Relaxed structures from a DFT study of Au on W's site at the ⟨100⟩ edge dislocation in W (Im-3m)

They can include metastable forms and reference structures, such as a clean host or a free molecule. Learned potentials proposed many of the starting structures, and made any amorphous part.

The defect in the dipole's cell (AuW587), relaxed in PBEsol with the first 386 atoms held:
588
Lattice="33.445 0 0 0.0809 31.2054 2.2307 0 0 8.9226" pbc="T T T"
W 2.45 0.112 2.232
W 5.795 0.27 2.232
W 12.425 0.322 2.232
W 9.115 0.389 2.233
W 0.664 2.185 2.232
W 3.999 2.333 2.232
W 14.274 2.309 2.232
W 7.396 2.539 2.232
W 10.779 2.627 2.232
W 29.096 4.163 2.231
W 16.137 4.323 2.232
W 32.348 4.284 2.231
W 2.171 4.414 2.232
W 12.809 4.541 2.233
W 5.481 4.56 2.232
W 8.957 4.834 2.232
W 21.084 6.326 2.231
W 24.266 6.288 2.231
W 27.449 6.329 2.231
W 17.896 6.437 2.232
W 30.641 6.422 2.231
W 0.392 6.541 2.232
W 14.69 6.59 2.232
W 3.595 6.667 2.232
W 11.393 6.681 2.233
W 6.807 6.814 2.232
W 22.718 8.534 2.231
W 25.854 8.534 2.232
W 19.59 8.608 2.232
W 28.993 8.598 2.231
W 16.487 8.743 2.232
W 32.126 8.707 2.232
W 1.792 8.837 2.232
W 13.454 8.913 2.232
W 4.85 8.987 2.232
W 7.802 9.185 2.233
W 10.563 9.183 2.232
W 21.205 10.814 2.231
W 24.3 10.77 2.231
W 27.401 10.803 2.231
W 18.135 10.932 2.232
W 30.495 10.9 2.231
W 0.12 11.032 2.232
W 15.109 11.109 2.232
W 3.159 11.185 2.232
W 12.132 11.34 2.232
W 6.156 11.366 2.233
W 9.147 11.52 2.232
W 22.769 13.034 2.231
W 25.846 13.027 2.231
W 19.71 13.134 2.232
W 28.918 13.105 2.231
W 31.969 13.237 2.232
W 16.683 13.304 2.232
W 1.557 13.392 2.232
W 13.679 13.516 2.232
W 4.576 13.559 2.232
W 7.603 13.698 2.233
W 10.657 13.694 2.232
W 21.245 15.331 2.231
W 24.306 15.262 2.231
W 27.367 15.314 2.231
W 30.408 15.446 2.232
W 18.22 15.505 2.232
W 33.437 15.603 2.232
W 15.21 15.702 2.232
W 3.022 15.76 2.233
W 6.063 15.893 2.233
W 9.124 15.944 2.233
W 12.184 15.875 2.233
W 31.872 17.814 2.232
W 1.46 17.969 2.232
W 4.512 18.101 2.233
W 13.72 18.072 2.232
W 7.584 18.179 2.233
W 10.661 18.172 2.233
W 33.31 20.174 2.232
W 2.935 20.306 2.233
W 6.028 20.403 2.233
W 9.13 20.437 2.233
W 12.224 20.392 2.233
W 1.303 22.499 2.233
W 4.436 22.608 2.233
W 7.576 22.673 2.232
W 10.712 22.672 2.233
W 2.789 24.784 2.233
W 5.981 24.877 2.233
W 9.164 24.918 2.233
W 1.082 26.922 2.233
W 4.334 27.044 2.233
W 7.571 27.131 2.233
W 10.794 27.138 2.233
W 2.628 29.161 2.232
W 5.926 29.295 2.233
W 9.198 29.371 2.233
W 0.782 0.036 4.463
W 4.119 0.189 4.463
W 7.46 0.346 4.463
W 10.766 0.388 4.463
W 32.454 2.115 4.462
W 2.324 2.257 4.463
W 5.684 2.424 4.463
W 12.457 2.529 4.462
W 9.075 2.605 4.463
W 30.719 4.221 4.462
W 0.532 4.348 4.462
W 14.488 4.428 4.463
W 3.808 4.481 4.462
W 7.179 4.674 4.463
W 10.594 4.912 4.462
W 22.674 6.297 4.462
W 25.855 6.3 4.462
W 19.489 6.374 4.462
W 29.042 6.37 4.462
W 16.29 6.512 4.463
W 32.237 6.48 4.462
W 1.988 6.603 4.462
W 5.187 6.731 4.463
W 13.061 6.655 4.463
W 8.479 6.904 4.462
W 24.284 8.525 4.462
W 21.151 8.563 4.462
W 27.423 8.559 4.462
W 30.56 8.65 4.462
W 18.032 8.67 4.462
W 0.24 8.77 4.463
W 14.951 8.826 4.463
W 3.329 8.908 4.463
W 11.968 9.009 4.462
W 6.335 9.067 4.464
W 9.197 9.36 4.463
W 22.75 10.782 4.462
W 25.85 10.777 4.462
W 28.95 10.845 4.462
W 19.666 10.865 4.462
W 16.614 11.014 4.463
W 32.033 10.962 4.462
W 1.644 11.107 4.463
W 13.614 11.212 4.463
W 4.661 11.273 4.463
W 7.637 11.475 4.463
W 10.658 11.481 4.463
W 24.307 13.019 4.462
W 21.236 13.073 4.462
W 27.384 13.057 4.462
W 18.192 13.211 4.462
W 30.446 13.166 4.462
W 0.043 13.313 4.463
W 15.179 13.408 4.463
W 3.068 13.475 4.463
W 6.085 13.639 4.463
W 12.176 13.619 4.463
W 9.13 13.722 4.463
W 22.773 15.28 4.462
W 25.84 15.273 4.462
W 19.729 15.409 4.462
W 28.889 15.375 4.462
W 31.923 15.524 4.463
W 16.715 15.603 4.463
W 1.507 15.683 4.463
W 4.54 15.831 4.463
W 13.7 15.797 4.463
W 7.59 15.933 4.464
W 10.656 15.926 4.463
W 30.362 17.732 4.463
W 33.387 17.894 4.463
W 2.984 18.04 4.463
W 15.238 17.995 4.463
W 12.194 18.133 4.463
W 6.046 18.15 4.464
W 9.123 18.187 4.464
W 31.786 20.1 4.463
W 1.396 20.244 4.463
W 4.48 20.361 4.463
W 7.579 20.429 4.463
W 10.68 20.424 4.464
W 33.19 22.437 4.463
W 2.869 22.557 4.463
W 6.007 22.647 4.463
W 12.279 22.643 4.463
W 9.146 22.681 4.463
W 1.193 24.726 4.463
W 4.387 24.836 4.464
W 7.574 24.906 4.463
W 10.756 24.91 4.463
W 2.711 26.986 4.463
W 5.955 27.093 4.463
W 9.185 27.148 4.463
W 0.975 29.091 4.463
W 4.28 29.231 4.463
W 7.566 29.345 4.463
W 10.829 29.363 4.463
W 32.647 31.17 4.463
W 2.45 0.112 6.693
W 5.795 0.27 6.694
W 12.425 0.322 6.694
W 9.115 0.389 6.694
W 0.664 2.185 6.693
W 3.999 2.333 6.693
W 14.274 2.309 6.694
W 7.396 2.539 6.694
W 10.779 2.627 6.694
W 29.096 4.163 6.693
W 16.137 4.323 6.693
W 32.348 4.284 6.693
W 2.171 4.414 6.693
W 12.809 4.541 6.694
W 5.481 4.56 6.694
W 8.957 4.834 6.694
W 21.084 6.326 6.693
W 24.266 6.288 6.693
W 27.449 6.329 6.693
W 17.896 6.437 6.693
W 30.641 6.422 6.693
W 0.392 6.541 6.693
W 14.69 6.59 6.693
W 3.595 6.667 6.693
W 11.393 6.681 6.694
W 6.807 6.814 6.693
W 22.718 8.534 6.693
W 25.854 8.534 6.693
W 19.59 8.608 6.693
W 28.993 8.598 6.693
W 16.487 8.743 6.693
W 32.126 8.707 6.693
W 1.792 8.837 6.693
W 13.454 8.913 6.693
W 4.85 8.987 6.694
W 7.802 9.185 6.694
W 10.563 9.183 6.694
W 21.205 10.814 6.693
W 24.3 10.77 6.692
W 27.401 10.803 6.693
W 18.135 10.932 6.693
W 30.495 10.9 6.693
W 0.12 11.032 6.693
W 15.109 11.109 6.693
W 3.159 11.185 6.693
W 12.132 11.34 6.693
W 6.156 11.366 6.694
W 9.147 11.52 6.694
W 22.769 13.034 6.693
W 25.846 13.027 6.693
W 19.71 13.134 6.693
W 28.918 13.105 6.693
W 31.969 13.237 6.693
W 16.683 13.304 6.693
W 1.557 13.392 6.693
W 13.679 13.516 6.694
W 4.576 13.559 6.694
W 7.603 13.698 6.694
W 10.657 13.694 6.694
W 21.245 15.331 6.693
W 24.306 15.262 6.693
W 27.367 15.314 6.692
W 30.408 15.446 6.693
W 18.22 15.505 6.693
W 33.437 15.603 6.694
W 15.21 15.702 6.693
W 3.022 15.76 6.694
W 6.063 15.893 6.694
W 9.124 15.944 6.694
W 12.184 15.875 6.694
W 31.872 17.814 6.693
W 1.46 17.969 6.694
W 4.512 18.101 6.694
W 13.72 18.072 6.694
W 7.584 18.179 6.694
W 10.661 18.172 6.694
W 33.31 20.174 6.694
W 2.935 20.306 6.694
W 6.028 20.403 6.694
W 9.13 20.437 6.694
W 12.224 20.392 6.694
W 1.303 22.499 6.694
W 4.436 22.608 6.694
W 7.576 22.673 6.694
W 10.712 22.672 6.694
W 2.789 24.784 6.694
W 5.981 24.877 6.694
W 9.164 24.918 6.694
W 1.082 26.922 6.694
W 4.334 27.044 6.694
W 7.571 27.131 6.694
W 10.794 27.138 6.694
W 2.628 29.161 6.694
W 5.926 29.295 6.694
W 9.198 29.371 6.694
W 0.782 0.036 8.924
W 4.119 0.189 8.924
W 7.46 0.346 8.925
W 10.766 0.388 8.925
W 32.454 2.115 8.924
W 2.324 2.257 8.924
W 5.684 2.424 8.925
W 12.457 2.529 8.924
W 9.075 2.605 8.925
W 30.719 4.221 8.924
W 0.532 4.348 8.924
W 14.488 4.428 8.925
W 3.808 4.481 8.924
W 7.179 4.674 8.924
W 10.594 4.912 8.924
W 22.674 6.297 8.924
W 25.855 6.3 8.924
W 19.489 6.374 8.924
W 29.042 6.37 8.923
W 16.29 6.512 8.924
W 32.237 6.48 8.924
W 1.988 6.603 8.924
W 5.187 6.731 8.925
W 13.061 6.655 8.925
W 8.479 6.904 8.924
W 24.284 8.525 8.924
W 21.151 8.563 8.924
W 27.423 8.559 8.924
W 30.56 8.65 8.924
W 18.032 8.67 8.924
W 0.24 8.77 8.924
W 14.951 8.826 8.924
W 3.329 8.908 8.924
W 11.968 9.009 8.924
W 6.335 9.067 8.925
W 9.196 9.36 8.925
W 22.75 10.782 8.924
W 25.85 10.777 8.924
W 28.95 10.845 8.924
W 19.666 10.865 8.924
W 16.614 11.014 8.925
W 32.033 10.962 8.924
W 1.644 11.107 8.925
W 13.614 11.212 8.924
W 4.661 11.273 8.925
W 7.637 11.475 8.925
W 10.658 11.481 8.925
W 24.307 13.019 8.924
W 21.236 13.073 8.924
W 27.384 13.057 8.924
W 18.192 13.211 8.924
W 30.446 13.166 8.924
W 0.043 13.313 8.925
W 15.179 13.408 8.924
W 3.068 13.475 8.924
W 6.085 13.639 8.925
W 12.176 13.619 8.925
W 9.13 13.722 8.925
W 22.773 15.28 8.924
W 25.84 15.273 8.924
W 19.729 15.409 8.924
W 28.889 15.375 8.924
W 31.923 15.524 8.924
W 16.715 15.603 8.924
W 1.507 15.683 8.924
W 4.54 15.831 8.924
W 13.7 15.797 8.924
W 7.59 15.933 8.924
W 10.656 15.926 8.924
W 30.362 17.732 8.923
W 33.387 17.894 8.923
W 2.984 18.04 8.924
W 15.238 17.995 8.924
W 12.194 18.133 8.924
W 6.046 18.15 8.924
W 9.123 18.187 8.924
W 31.786 20.1 8.923
W 1.396 20.244 8.924
W 4.48 20.361 8.924
W 7.579 20.429 8.924
W 10.68 20.424 8.924
W 33.19 22.437 8.924
W 2.869 22.557 8.924
W 6.007 22.647 8.924
W 12.279 22.643 8.924
W 9.146 22.681 8.924
W 1.193 24.726 8.924
W 4.387 24.836 8.924
W 7.574 24.906 8.924
W 10.756 24.91 8.924
W 2.711 26.986 8.924
W 5.955 27.093 8.924
W 9.185 27.148 8.924
W 0.975 29.091 8.924
W 4.28 29.231 8.924
W 7.566 29.345 8.924
W 10.829 29.363 8.924
W 32.647 31.17 8.924
W 15.815 0.068 2.232
W 24.229 1.817 2.231
W 20.972 1.875 2.232
W 27.5 1.908 2.231
W 30.802 2.047 2.232
W 17.662 2.066 2.232
W 22.637 4.061 2.231
W 25.856 4.071 2.232
W 19.406 4.158 2.231
W 22.773 17.519 2.231
W 25.824 17.513 2.231
W 28.852 17.647 2.231
W 19.753 17.695 2.232
W 16.748 17.903 2.232
W 24.28 19.701 2.231
W 27.271 19.843 2.23
W 21.297 19.878 2.23
W 30.271 20.019 2.232
W 18.321 20.1 2.232
W 15.294 20.273 2.233
W 22.861 22.042 2.232
W 25.628 22.029 2.23
W 28.586 22.215 2.232
W 19.971 22.313 2.231
W 31.642 22.366 2.232
W 16.937 22.462 2.233
W 13.836 22.596 2.232
W 26.657 24.386 2.228
W 29.853 24.534 2.231
W 18.708 24.621 2.231
W 33.044 24.664 2.232
W 15.518 24.767 2.233
W 12.34 24.88 2.232
W 24.543 26.338 2.216
W 27.984 26.64 2.235
W 20.577 26.672 2.233
W 31.269 26.791 2.233
W 17.263 26.886 2.233
W 14.017 27.046 2.233
W 22.66 28.513 2.194
W 26.064 28.658 2.23
W 19.118 28.901 2.235
W 29.447 28.877 2.234
W 32.769 29.023 2.232
W 15.756 29.144 2.232
W 12.457 29.32 2.232
W 24.313 30.785 2.227
W 21.005 30.864 2.238
W 27.637 30.933 2.234
W 17.6 31.146 2.233
W 30.983 31.098 2.232
W 22.027 24.524 2.25
W 14.096 0.209 4.463
W 22.601 1.824 4.46
W 25.861 1.854 4.462
W 19.32 1.965 4.46
W 29.149 1.976 4.461
W 15.97 2.184 4.462
W 21.024 4.096 4.463
W 24.243 4.051 4.462
W 27.471 4.11 4.462
W 17.772 4.237 4.462
W 24.298 17.49 4.462
W 21.254 17.592 4.462
W 27.342 17.57 4.462
W 18.253 17.801 4.462
W 22.771 19.737 4.462
W 25.789 19.741 4.462
W 28.769 19.932 4.462
W 19.818 20.004 4.463
W 16.816 20.192 4.462
W 13.763 20.34 4.463
W 24.232 21.868 4.462
W 27.099 22.137 4.462
W 21.459 22.223 4.463
W 30.105 22.295 4.462
W 18.476 22.385 4.463
W 15.394 22.534 4.463
W 24.997 24.309 4.463
W 28.261 24.468 4.462
W 20.356 24.575 4.462
W 31.449 24.6 4.463
W 17.121 24.695 4.463
W 13.932 24.831 4.463
W 22.903 26.252 4.464
W 26.3 26.532 4.462
W 29.64 26.723 4.463
W 18.899 26.785 4.462
W 32.903 26.858 4.463
W 15.639 26.971 4.463
W 12.402 27.105 4.463
W 20.98 28.642 4.462
W 24.363 28.569 4.462
W 27.76 28.781 4.462
W 17.438 29.029 4.462
W 31.113 28.952 4.463
W 14.104 29.24 4.463
W 22.666 30.771 4.462
W 25.969 30.849 4.462
W 19.331 30.992 4.462
W 29.313 31.019 4.462
W 15.812 0.072 6.694
W 24.228 1.818 6.693
W 20.972 1.873 6.693
W 27.502 1.91 6.693
W 30.802 2.047 6.693
W 17.658 2.071 6.693
W 22.636 4.06 6.693
W 25.856 4.072 6.693
W 19.405 4.159 6.693
W 22.773 17.519 6.694
W 25.824 17.513 6.693
W 28.852 17.647 6.693
W 19.753 17.695 6.693
W 16.748 17.903 6.693
W 24.28 19.701 6.694
W 27.271 19.843 6.693
W 21.297 19.878 6.695
W 30.271 20.019 6.693
W 18.321 20.1 6.692
W 15.294 20.273 6.693
W 22.861 22.041 6.693
W 25.628 22.029 6.693
W 28.586 22.215 6.692
W 19.972 22.313 6.695
W 31.642 22.367 6.693
W 16.937 22.462 6.692
W 13.836 22.596 6.694
W 26.658 24.386 6.696
W 22.025 24.523 6.672
W 29.853 24.534 6.694
W 18.708 24.621 6.694
W 33.044 24.665 6.693
W 15.518 24.767 6.692
W 12.34 24.879 6.694
W 24.543 26.339 6.71
W 27.984 26.64 6.69
W 20.577 26.673 6.69
W 31.269 26.791 6.692
W 17.263 26.886 6.692
W 14.017 27.046 6.693
W 22.66 28.513 6.731
W 26.064 28.659 6.694
W 19.118 28.901 6.689
W 29.447 28.877 6.691
W 32.769 29.023 6.693
W 15.756 29.144 6.693
W 12.457 29.32 6.693
W 24.313 30.786 6.696
W 21.004 30.864 6.687
W 27.637 30.933 6.691
W 17.6 31.146 6.692
W 30.983 31.098 6.693
W 14.096 0.209 8.924
W 22.602 1.824 8.925
W 25.861 1.853 8.924
W 19.32 1.965 8.925
W 29.149 1.976 8.925
W 15.971 2.185 8.925
W 21.024 4.096 8.923
W 24.243 4.051 8.923
W 27.471 4.11 8.924
W 17.772 4.237 8.924
W 24.298 17.492 8.923
W 21.255 17.592 8.923
W 27.341 17.57 8.923
W 18.252 17.801 8.924
W 22.775 19.745 8.924
W 25.786 19.743 8.923
W 28.768 19.931 8.924
W 19.817 20.002 8.924
W 16.815 20.191 8.924
W 13.763 20.34 8.924
W 24.228 21.895 8.923
W 27.098 22.135 8.923
W 21.45 22.219 8.924
W 30.105 22.293 8.924
W 18.47 22.378 8.924
W 15.392 22.533 8.924
W 24.955 24.378 8.923
W 28.266 24.464 8.923
W 20.336 24.576 8.924
W 31.45 24.6 8.924
W 17.121 24.69 8.924
W 13.932 24.831 8.924
Au 22.636 26.288 8.922
W 26.356 26.536 8.923
W 29.643 26.724 8.924
W 18.88 26.786 8.923
W 32.905 26.858 8.924
W 15.641 26.969 8.924
W 12.402 27.105 8.924
W 24.415 28.57 8.923
W 20.876 28.703 8.925
W 27.78 28.788 8.924
W 17.435 29.032 8.923
W 31.114 28.952 8.924
W 14.104 29.241 8.924
W 22.66 30.785 8.923
W 25.982 30.859 8.923
W 19.312 31.011 8.923
W 29.318 31.025 8.924
